DFT results

C in place of Si at the interface of CoSi2(001) on Si(001), with half a plane of Co, 1.69×10¹⁴ per cm²
functional: r2SCAN meta-GGA
remark: another sort of site lies lower; the contact is strongly strained; a lone dopant may differ; an idealized interface; this method failed its lab check
ΔE vs. main interface site (Si site, Si interior): 0.14 eV
energy at the substitutional site in the seventh Si atomic layer relative to the main interface site: 0.08 eV
energy at the substitutional site in the third Si atomic layer relative to the main interface site: 0.08 eV
substitutional impurity energy in the second atomic plane of silicon, referenced to the principal interface site: 0.00 eV
relative energy E_rel on a lattice site in the 1st atomic plane of Si (main interface site taken as zero): 0.19 eV
energy of the interstitial configuration at the interface, measured from the primary interface site: -0.10 eV

film of Mo2N on Si (110)
functional: r²SCAN with HSE06 band edges
remark: this method failed its lab check
n-type Schottky barrier height: 0.60 eV
p-type Schottky barrier height: 0.52 eV

film of Au3Cu on AlP (110)
functional: r²SCAN with HSE06 band edges
remark: this method failed its lab check
n-type Schottky barrier height: 1.17 eV
p-type Schottky barrier height: 1.09 eV

zinc-blende AlSb (110) on a chalcopyrite CuInTe2 (110) substrate
functional: HSE06 hybrid DFT
remark: this method missed its lab check
electron barrier from the substrate into the film: 0.69 eV

La0.9Ti0.1O1.55/WSe2 monolayer heterojunction
functional: r2SCAN meta-GGA
remark: a learned potential made the glass; this method failed its lab check
mass density of the insulator: 6.003 g/cc
optical dielectric constant of the insulator: 4.311

junction between AgTa0.75Nb0.25O3 and KTa0.25Nb0.75O3 on a (001) SrTiO3 substrate
functional: a dielectric-dependent hybrid + spin-orbit coupling
hole barrier from the first layer into the second layer: 0.689 eV
calculated energy gap of the first layer: 2.912 eV
calculated energy gap of the second layer: 3.118 eV

rhombohedral GeTe (11-20) on a cubic HfO2 (110) substrate
functional: r²SCAN+rVV10 with HSE06 band edges
hole barrier from the film into the substrate: 4.39 eV
electron barrier from the substrate into the film: -0.34 eV

film of Tb on GaSb (100)
functional: r2SCAN meta-GGA
interfacial energy: -2.83 J/m2

film of NbRh on AlGaN2 (10-10)
functional: r²SCAN with HSE06 band edges
remark: this method failed its lab check
n-type Schottky barrier height: 1.70 eV
p-type Schottky barrier height: 2.49 eV

Al0.6Ta0.4O1.9/MoS2 monolayer heterojunction
functional: dielectric-dependent PBE0
remark: a learned potential made the glass; this method failed its lab check
calculated band gap of the dielectric: 6.488 eV

film of TiSi2 (001) [Cmcm] on cubic Ag2O (110)
functional: r²SCAN+rVV10
remark: this method failed a lab check: work of separation
ideal work of separation: 3.63 J/m2

film of tetragonal TiAl3 (001) on hexagonal SrPd5 (0001)
functional: r²SCAN+rVV10
ideal work of separation: 5.00 J/m2
shortest distance across the interface: 2.46 Å
junction contact potential: -0.78 eV

junction between KTaO3 and BiScO3 on a (001) BiScO3 substrate
functional: a dielectric-dependent hybrid + spin-orbit coupling
remark: this method failed a lab check: barrier for electrons
electron barrier from the first layer into the second layer: 0.502 eV

Hf0.5Si0.5O1.71N0.19/GaN heterojunction
functional: r2SCAN meta-GGA
remark: a learned potential made the glass
mass density of the insulator: 5.445 g/cc
optical dielectric constant of the insulator: 3.186

Re on α-Ga2O3(0001)
functional: r2SCAN meta-GGA
interfacial energy: 2.20 J/m2

P21 HfZrO4(001) [ferroelectric hafnia (100)] on I41/a ZrGeO4(001)
functional: r²SCAN+rVV10
ideal work of separation: 3.16 J/m2
shortest distance across the interface: 2.14 Å
interfacial dipole shift: 0.30 eV

Sn (100)/PtSi (111)
functional: r²SCAN+rVV10
ideal work of separation: 1.68 J/m2
metal–substrate work of adhesion Wa (not exceeding 2σ_metal): 1.19 J/m2
contact angle θ: 0 °
interfacial spacing d: 1.79 Å

film of CoSi on N-terminated diamond (100)
functional: r2SCAN meta-GGA
interfacial energy: 3.60 J/m2

film of tetragonal CuAl2 (101) on tetragonal CuGaS2 (101)
functional: r²SCAN+rVV10
remark: this method failed a lab check: work of separation
ideal work of separation: 1.42 J/m2

film of ZrNi on GaN (0001)
functional: r2SCAN meta-GGA
interfacial energy: -0.15 J/m2

film of cubic MgAg (100) on orthorhombic SrGa2Te4 (010)
functional: r²SCAN+rVV10
shortest distance across the interface: 2.79 Å
interfacial dipole shift: 0.93 eV

tetragonal MoSi2 (001)/orthorhombic Ag3AsS4 (010) interface
functional: r²SCAN+rVV10 with HSE06 band edges
remark: this method failed a lab check: a barrier's change between two metals on one substrate
n-type Schottky barrier height: 0.57 eV
p-type Schottky barrier height: 1.02 eV

cubic PbS (110) on a tetragonal MnF2 (100) substrate
functional: r²SCAN+rVV10 with HSE06 band edges
hole barrier from the film into the substrate: 1.60 eV

Zr3Co/SiO2
functional: r²SCAN with HSE06 band edges
remark: a learned potential made the glass; doubtful
p-type Schottky barrier height: 5.647 eV